crystal	space group	theory	result
AgGaP₂Se₆	#163	rev-vdW-DF2	mean electron mass 0.17 m_e
AlNb₂Ti	#131	GGA-PBEsol	density of states within about 0.2 eV of the Fermi level 1.318 states/eV per atom